DFT results

## Mg2ZnO3 (Immm), temperature: 300, bands: hse06, carriers: electrons, doping: 19
perturbation theory (r²SCAN) results
electronic permittivity, as AMSET was given it: 3.5

## BaSr3Bi2O (I4mm), temperature: 600, bands: hse06, carriers: electrons, doping: 19
perturbation theory (r²SCAN) results
electronic permittivity, as AMSET was given it: 8.2

## CuCd2GaTe4 (I-42m)
perturbation theory (r²SCAN) results
electronic permittivity, as AMSET was given it: 9.6

## CuCdAlTe3 (Cm)
perturbation theory (r²SCAN) results
electronic permittivity, as AMSET was given it: 8.4

## Cu2Al2Se3S (C2)
perturbation theory (r²SCAN) results
electronic permittivity, as AMSET was given it: 6.7

## As2OS2 (P-1)
perturbation theory (r²SCAN) results
electronic permittivity, as AMSET was given it: 6.7

## Ga4SnSb2Se (I-42m)
perturbation theory (r²SCAN) results
electronic permittivity, as AMSET was given it: 15.4

## rock-salt MgS
perturbation theory (r²SCAN) results
electronic permittivity, as AMSET was given it: 4.9